First-principles data

compound  system  theory  remark  result
Ta monomer on Ir(111)  -  r2SCAN+rVV10  -  shortest adatom–Ir bond length at the saddle point of the hop with the lowest activation energy 2.32 Å; Δz from the clean surface's topmost atom, at the saddle point of the hop with the lowest activation energy 1.81 Å; net Bader charge at the saddle point of the lowest-energy hopping path 1.22 e; magnitude of the Hirshfeld atomic spin population N↑ − N↓ of the adatom at the easiest hop's saddle point 0.00 μB
β-Si3N4(0001) with 6.0 × 10¹⁴ OH/cm² and 6.0 × 10¹⁴ NH/cm²  etch step (*N)2(*NH)SiF + HCl(g) → (*N)(*NH)SiClF + *NH (HCl breaking the Si-N back bond (to *N)), 1.50 nm² cell  HSE06-D3(BJ)//r2SCAN+rVV10  one edge is a state of the slab's back; the surface is metastable, as it has a lower form  theoretical thin-slab energy gap before the reaction step, taking surface states into account 4.99 eV; slab valence band maximum (VBM) including surface states, relative to vacuum, before reaction -7.22 eV; position of the slab's lowest empty level prior to reaction, with the vacuum level set to zero -2.22 eV; theoretical electronic gap of the thin slab model with surface-bound products, counting surface states 5.01 eV